amorphous InGaO_x (In/Ga = 2/1), O atom (bonded to 3 In and 1 Ga; 2.90 Å from the defect) at an O vacancy holding one H (charge -1; as H on metal; the missing O was bonded to 2 In and 2 Ga; nearest metals In at 1.9 Å, Ga at 2.1 Å, In at 2.2 Å, Ga at 2.3 Å and Ga at 3.4 Å) by HSE06 on r2SCAN geometries (remark: such values missed their lab check; a learned potential made the glass; it may ionize in a larger cell; metals trap two of the electrons, and in HSE06 such forms are almost never as stable as charge +1; includes a lasting rearrangement of the glass) → C_Q(¹⁷O) -3.21 MHz
a-In–Ga–Zn–O with cation ratio In:Ga:Zn = 1:3:6, O atom (bonded to 1 In, 1 Ga and 2 Zn; 2.67 Å from the defect) at an O vacancy (charge 0; the missing O was bonded to 1 In, 1 Ga and 2 Zn; nearest metals In at 1.6 Å, Ga at 1.9 Å, Zn at 2.1 Å, Zn at 2.1 Å and Zn at 3.5 Å) by HSE06 on r2SCAN geometries (remark: such values missed their lab check; a learned potential made the glass) → C_Q(¹⁷O) -2.12 MHz
a-In–Ga–Zn–O with cation ratio In:Ga:Zn = 1:4:1, O atom (bonded to 1 In, 1 Ga and 1 Zn; to 1 In, 1 Ga and 2 Zn without the defect; 3.99 Å from the defect) at an O vacancy (charge +2; the missing O was bonded to 2 Ga and 1 Zn; nearest metals Zn at 2.0 Å, Ga at 2.3 Å, Ga at 2.6 Å, In at 3.0 Å and Ga at 3.7 Å) by LAK on r2SCAN geometries (remark: such values missed their lab check; a learned potential made the glass; includes a lasting rearrangement of the glass) → C_Q(¹⁷O) 4.75 MHz
a-In–Ga–Zn–O with cation ratio In:Ga:Zn = 3:2:1, O atom (bonded to 2 In and 1 Ga; 2.78 Å from the defect) at interstitial H (charge -1; as a hydroxyl; nearest metals Ga at 2.4 Å, In at 2.8 Å, In at 3.0 Å, In at 3.2 Å and Ga at 3.2 Å) by LAK on r2SCAN geometries (remark: such values missed their lab check; a learned potential made the glass; it may ionize in a larger cell; metals trap two of the electrons, and in HSE06 such forms are almost never as stable as charge +1; includes a lasting rearrangement of the glass) → C_Q(¹⁷O) 5.32 MHz